Calculated properties

## a-ZrSiO₄, one triplet O2 molecule, at one cell's bottleneck, in a ring of 2 Zr, 4 Si and 6 O atoms, centred 1.7 Å from the nearest atom of the undisturbed glass, closest contact O to O 2.41 Å, at the transition state
r2SCAN+rVV10 results
remark: a learned potential made the glass; the search can miss sites where the gas takes an electron or reacts
guest harm. vib. freq. (highest, glass fixed): 1570 cm⁻¹
2nd highest harmonic eigenfrequency of the guest with the glass immobilised: 340 cm⁻¹
3rd largest harmonic wavenumber of the guest species with the host immobilized: 310 cm⁻¹
4th highest harmonic vibrational wavenumber of the guest in the rigid glass: 170 cm⁻¹
5th highest harmonic vibrational wavenumber of the guest in the rigid glass: 160 cm⁻¹

## amorphous SiOₓ with x = 1.5 (modelled as Si44O66), one N2 molecule, at one cell's lowest site, centred 3 Å from the nearest atom of the undisturbed glass, closest contact N to O 2.96 Å, at rest
r2SCAN+rVV10 results
remark: the glass is a bond-switching model; a lower site may be missing
guest harm. vib. freq. (highest, glass fixed): 2490 cm⁻¹
2nd highest harmonic eigenfrequency of the guest with the glass immobilised: 150 cm⁻¹
3rd largest harmonic wavenumber of the guest species with the host immobilized: 130 cm⁻¹
4th highest harmonic vibrational wavenumber of the guest in the rigid glass: 110 cm⁻¹
5th highest harmonic vibrational wavenumber of the guest in the rigid glass: 80 cm⁻¹
6th highest harmonic vibrational wavenumber of the guest in the rigid glass: 70 cm⁻¹

## a-GeO₂, one N2 molecule, at one cell's bottleneck, in a ring of 11 Ge and 11 O atoms, centred 1.72 Å from the nearest atom of the undisturbed glass, closest contact N to O 2.57 Å, at the transition state
r2SCAN+rVV10 results
remark: a learned potential made the glass; the top is approximate, as no saddle converged
guest harm. vib. freq. (highest, glass fixed): 2470 cm⁻¹
2nd highest harmonic eigenfrequency of the guest with the glass immobilised: 270 cm⁻¹
3rd largest harmonic wavenumber of the guest species with the host immobilized: 230 cm⁻¹
4th highest harmonic vibrational wavenumber of the guest in the rigid glass: 220 cm⁻¹
5th highest harmonic vibrational wavenumber of the guest in the rigid glass: 160 cm⁻¹

## a-Y₂Si₂O₇, one triplet O2 molecule, site of lowest insertion energy in one supercell, nearest atom of the unperturbed glass 2.44 Å from its center, tightest contact O–Y 2.51 Å, thermal motion neglected
r2SCAN+rVV10 results
remark: a learned potential made the glass; the search can miss sites where the gas takes an electron or reacts
guest harm. vib. freq. (highest, glass fixed): 1520 cm⁻¹
2nd highest harmonic eigenfrequency of the guest with the glass immobilised: 250 cm⁻¹
3rd largest harmonic wavenumber of the guest species with the host immobilized: 230 cm⁻¹
4th highest harmonic vibrational wavenumber of the guest in the rigid glass: 210 cm⁻¹
5th highest harmonic vibrational wavenumber of the guest in the rigid glass: 170 cm⁻¹
6th highest harmonic vibrational wavenumber of the guest in the rigid glass: 140 cm⁻¹

## a-GeS₂, one N2 molecule, at the saddle point of the hop through one cell's limiting aperture, centered 2.45 Å from the closest atom of the undeformed glass, nearest contact N–S 3.10 Å
r2SCAN+rVV10 results
remark: a learned potential made the glass; the top is approximate, as no saddle converged
guest harm. vib. freq. (highest, glass fixed): 2480 cm⁻¹
2nd highest harmonic eigenfrequency of the guest with the glass immobilised: 190 cm⁻¹
3rd largest harmonic wavenumber of the guest species with the host immobilized: 160 cm⁻¹
4th highest harmonic vibrational wavenumber of the guest in the rigid glass: 110 cm⁻¹
5th highest harmonic vibrational wavenumber of the guest in the rigid glass: 100 cm⁻¹

## amorphous Nb2O5, one N2 molecule, at one cell's bottleneck, in a ring of 6 Nb and 6 O atoms, centred 2.14 Å from the nearest atom of the undisturbed glass, closest contact N to O 2.55 Å, at the transition state
r2SCAN+rVV10 results
remark: a learned potential made the glass; bonds of the glass change
guest harm. vib. freq. (highest, glass fixed): 2460 cm⁻¹
2nd highest harmonic eigenfrequency of the guest with the glass immobilised: 270 cm⁻¹
3rd largest harmonic wavenumber of the guest species with the host immobilized: 240 cm⁻¹
4th highest harmonic vibrational wavenumber of the guest in the rigid glass: 170 cm⁻¹
5th highest harmonic vibrational wavenumber of the guest in the rigid glass: 150 cm⁻¹

## amorphous LaAlO3, one N2 molecule, at one cell's lowest site, centred 2.43 Å from the nearest atom of the undisturbed glass, closest contact N to O 2.57 Å, at rest
r2SCAN+rVV10 results
remark: a learned potential made the glass; bonds of the glass change
guest harm. vib. freq. (highest, glass fixed): 2410 cm⁻¹
2nd highest harmonic eigenfrequency of the guest with the glass immobilised: 340 cm⁻¹
3rd largest harmonic wavenumber of the guest species with the host immobilized: 300 cm⁻¹
4th highest harmonic vibrational wavenumber of the guest in the rigid glass: 260 cm⁻¹
5th highest harmonic vibrational wavenumber of the guest in the rigid glass: 200 cm⁻¹
6th highest harmonic vibrational wavenumber of the guest in the rigid glass: 120 cm⁻¹

## a-Zr₂Al₂O₇, one Ne atom, at one cell's bottleneck, in a ring of 4 Al, 2 Zr and 6 O atoms, centred 1.69 Å from the nearest atom of the undisturbed glass, closest contact Ne to O 2.23 Å, at the transition state
r2SCAN+rVV10 results
remark: a learned potential made the glass; bonds of the glass change
guest harm. vib. freq. (highest, glass fixed): 380 cm⁻¹
2nd highest harmonic eigenfrequency of the guest with the glass immobilised: 280 cm⁻¹

## amorphous Hf2Si2O5N2, one H2O molecule, at one cell's bottleneck, centred 1.18 Å from the nearest atom of the undisturbed glass, closest contact H to O 1.79 Å, at the transition state
r2SCAN+rVV10 results
remark: a learned potential made the glass; bonds of the glass change; for the intact gas, which may also react with the glass; the gas reacts beyond the saddle
guest harm. vib. freq. (highest, glass fixed): 3260 cm⁻¹
2nd highest harmonic eigenfrequency of the guest with the glass immobilised: 3180 cm⁻¹
3rd largest harmonic wavenumber of the guest species with the host immobilized: 1430 cm⁻¹
4th highest harmonic vibrational wavenumber of the guest in the rigid glass: 1010 cm⁻¹
5th highest harmonic vibrational wavenumber of the guest in the rigid glass: 960 cm⁻¹
6th highest harmonic vibrational wavenumber of the guest in the rigid glass: 620 cm⁻¹

## amorphous SnO2, one Ne atom, at one cell's lowest site, centred 2.7 Å from the nearest atom of the undisturbed glass, closest contact Ne to O 2.73 Å, at rest
r2SCAN+rVV10 results
remark: a learned potential made the glass
guest harm. vib. freq. (highest, glass fixed): 150 cm⁻¹
2nd highest harmonic eigenfrequency of the guest with the glass immobilised: 80 cm⁻¹
3rd largest harmonic wavenumber of the guest species with the host immobilized: 40 cm⁻¹

## a-Al₂O₃, one triplet O2 molecule, at one cell's bottleneck, in a ring of 5 Al and 5 O atoms, centred 1.92 Å from the nearest atom of the undisturbed glass, closest contact O to Al 2.14 Å, at the transition state
r2SCAN+rVV10 results
remark: a learned potential made the glass; the search can miss sites where the gas takes an electron or reacts; for the intact gas, which may also react with the glass; the gas is partly an ion, which semilocal DFT favours; some of the gas's spin passes to the glass; a lower path may be missing
guest harm. vib. freq. (highest, glass fixed): 1260 cm⁻¹
2nd highest harmonic eigenfrequency of the guest with the glass immobilised: 420 cm⁻¹
3rd largest harmonic wavenumber of the guest species with the host immobilized: 380 cm⁻¹
4th highest harmonic vibrational wavenumber of the guest in the rigid glass: 300 cm⁻¹
5th highest harmonic vibrational wavenumber of the guest in the rigid glass: 250 cm⁻¹

## a-GeSe₂, one Kr atom, at the saddle point of the hop through one cell's limiting aperture, centered 2.55 Å from the closest atom of the undeformed glass, nearest contact Kr–Se 3.06 Å
r2SCAN+rVV10 results
remark: a learned potential made the glass
guest harm. vib. freq. (highest, glass fixed): 130 cm⁻¹
2nd highest harmonic eigenfrequency of the guest with the glass immobilised: 80 cm⁻¹

## amorphous SiBCN containing 8 atomic percent hydrogen (modeled as Si₂₈B₂₄N₅₄C₈H₁₀), one NO molecule, at one cell's bottleneck, in a ring of 8 Si, 3 B and 11 N atoms, centred 1.95 Å from the nearest atom of the undisturbed glass, closest contact O to H 2.00 Å, at the transition state
r2SCAN+rVV10 results
remark: the glass is a bond-switching model; the search can miss sites where the gas takes an electron or reacts; for the intact gas, which may also react with the glass
guest harm. vib. freq. (highest, glass fixed): 1880 cm⁻¹
2nd highest harmonic eigenfrequency of the guest with the glass immobilised: 350 cm⁻¹
3rd largest harmonic wavenumber of the guest species with the host immobilized: 230 cm⁻¹
4th highest harmonic vibrational wavenumber of the guest in the rigid glass: 200 cm⁻¹
5th highest harmonic vibrational wavenumber of the guest in the rigid glass: 160 cm⁻¹